Simulation summary

Be on Ti's site in cubic SrTiO3 in Pm-3m was studied in HSE06, where its minimum Be–O interatomic distance in charge state +2 equals 1.59 Å, its Δr(Be) from the lattice site, q = +2 equals 0.79 Å, its minimum Be–O interatomic distance in charge state -2 equals 1.59 Å and its Δr(Be) from the lattice site, q = -2 equals 0.75 Å.
Within HSE06, La-site Be (Be(La)) in hexagonal La₂O₃ in P-3m1 is found to have a minimum Be–O interatomic distance in charge state -1 of 1.59 Å and a Δr(Be) from the lattice site, q = -1 of 1.18 Å.